Computed values

We ran r2SCAN+rVV10 on SrSnS3 (Pnma, #62) and found that its mass density is 4.45 g/cm3, its energy above the lowest-energy combination of other phases is -23 meV per atom and its cohesive energy Ec is 4.27 eV per atom.
When half-Heusler NbCoSb is calculated with DFT (r2SCAN), the mass density is 8.64 g/cm3, the energy above the lowest-energy combination of other phases is 159 meV per atom, the cohesive energy Ec is 4.76 eV per atom and the total density of states (TDOS) at EF is 1.14 per eV per atom. In experiments on NbCoSb (F-43m), the density is 8.866 g/cm³ (half-Heusler, polycrystal, from lattice constant, hot pressed at 1100 C, X-ray density).
We ran r2SCAN+rVV10 on ReCuAl (P4/nmm) and found that its mass density is 11.68 g/cm3, its energy above the lowest-energy combination of other phases is -3 meV per atom, its cohesive energy Ec is 5.56 eV per atom and its total density of states (TDOS) at EF is 0.30 per eV per atom.
We ran DFT (r2SCAN) on Ca3Ag4Pb2 (P-6m2, #187) and found that its mass density is 7.16 g/cm3, its cohesive energy Ec is 2.98 eV per atom and its total density of states (TDOS) at EF is 0.253 per eV per atom.
When Hg2SiSe4 (I-4, #82) is calculated with r2SCAN+rVV10, the mass density is 6.85 g/cm3, the energy above the lowest-energy combination of other phases is -9 meV per atom and the cohesive energy Ec is 2.81 eV per atom.
We ran r2SCAN+D4 on NbSeCl (P-3m1, #164) and found that its mass density is 5.42 g/cm3 and its energy above the lowest-energy combination of other phases is 30 meV per atom.
When PbHg2F6 (Immm) is calculated with DFT (r2SCAN), the mass density is 8.81 g/cm3, the energy above the lowest-energy combination of other phases is -2 meV per atom and the cohesive energy Ec is 2.93 eV per atom.
We ran DFT (r2SCAN) on MgRhH (I4/mmm, #139) and found that its mass density is 6.46 g/cm3, its cohesive energy Ec is 3.63 eV per atom and its total density of states (TDOS) at EF is 0.212 per eV per atom.